Al2AsInP2(11-20) (P3m1), film thickness 8.0 Å by HSE06@PBE -> computed band-gap energy 1.9 eV
MoSi4W, film, in (010) orientation,, approximately 8 Å in thickness, {001}-oriented in the parent tetragonal frame, aluminum in place of the outermost silicon by LDA (VWN) -> computed band-gap energy 0.0 eV